DFT results

compound; system; functional; result
initially clean Au(100) after adsorption of 0.7 H atoms per nm²; cell area 1.34 nm²; r²SCAN+rVV10; "mean net atomic charge (Bader) of added H with 2 Au neighbours -0.06 e; average H–Au distance for added H with 2 bonded Au neighbours 1.762 Å"
initially clean Si(100)-p(2×2) with buckled dimers after adsorption of 1.7 S atoms per nm²; cell area 1.18 nm²; r²SCAN+rVV10; "mean net atomic charge (Bader) of added S with 2 Si neighbours -1.26 e; average S–Si distance for added S with 2 bonded Si neighbours 2.168 Å"